{"formula": "Sr3Mg2CdZn3Sb6", "sg": "P31m, #157", "xc": "Meep, on r2SCAN with the gap of HSE06", "wire-grid extinction ratio at 365 nm [dB]": 63.0, "wire-grid transmittance at 365 nm [%]": 58}